According to r²SCAN, zirconium mononitride (ZrN) (Fm-3m) (fully relaxed (110)[1-10] shear deformation) (remark: past the first instability in r2SCAN) has a bond distance r_Zr–N (bond with the largest elongation, shear strain 14%) of 2.496 Å, a bond distance r_Zr–N (bond with the largest elongation, shear strain 17.5%) of 2.560 Å, a bond distance r_Zr–N (bond with the largest elongation, shear strain 18.8%) of 2.585 Å, a bond distance r_Zr–N (bond with the largest elongation, shear strain 21%) of 2.627 Å and a bond distance r_Zr–N (bond with the largest elongation, shear strain 24.5%) of 2.696 Å.